Calculated properties

Interstitial Cl in GaAl3P4 in P-43m (an ordered alloy, with the pure elements as reservoirs) was studied in rev-vdW-DF2 with HSE06 band edges (remark: a lower state may be missing; not checked against measurements), where its formation energy with Fermi level in mid gap equals 1.96 eV and its most stable charge with Fermi level in mid gap equals 1 e. A boron interstitial in stibnite antimony trisulfide in No. 62 (μ_i = μ_i(pure element) for every species) was studied in rev-vdW-DF2 with HSE06 band edges (remark: a lower state may be missing; not checked against measurements), where its formation energy with Fermi level in mid gap equals 0.36 eV and its most stable charge with Fermi level in mid gap equals 1 e.